Simulation summary

Compound & Case & Method & Remark & Result \\
\hline
rhodochrosite (manganese carbonate) & neutral Mn vacancy (V_Mn), 40 atoms/cell & WC & - & total magnetization of the cell 3 Bohr magnetons; largest single-site spin moment (m_max) 4.570 Bohr magnetons \\
kagome-staircase nickel orthovanadate & Pd replacing Ni (Pd_Ni) (site 1 of 2), 1 out of 6 & r2SCAN meta-GGA & doubtful: the run may have ended in a false, metastable or unconverged electronic or spin state & total magnetization of the cell 10 Bohr magnetons \\